DFT results

Within r2SCAN, Sr₂GaTcO₆ [No. 225] is found to have an average atomic basin volume of strontium from Bader analysis of 15.5 Å3, an average atomic basin volume of gallium from Bader analysis of 6.5 Å3, an average atomic basin volume of technetium from Bader analysis of 9.3 Å3 and an average atomic basin volume of oxygen from Bader analysis of 12.1 Å3.

Within r2SCAN, Th₂PuP₃ [No. 71] is found to have a D(EF) with spin-orbit interaction of 0.52 per eV per atom.

Within r2SCAN, SrNi₂Si₃ [No. 63] is found to have a reflectance (λ = 450 nm) of 45 %, a reflectance (λ = 550 nm) of 53 %, a reflectance (λ = 633 nm) of 57 % and a reflectance (λ = 650 nm) of 57 %.

Within r2SCAN, La₂RuAuN [No. 123] is found to have an ε2^inter(0.5 eV) of 57, an ε2^inter(0.75 eV) of 23, an ε2^inter(1 eV) of 21, an ε2^inter(1.25 eV) of 23, an ε2^inter(1.5 eV) of 24 and an ε2^inter(2 eV) of 18.